DFT results

Calculations on Li$_2$AuZnCd$_4$ (space group R3m) with RPBE yield a calculated E$_{gap}$ of 0.00 eV.